First-principles data

[DFT-HSE06] cubic Ag15P4S16Cl3 (I-43d, cubic), biaxially strained by +1.5% in the (110) plane: theoretical band gap = 2.5 eV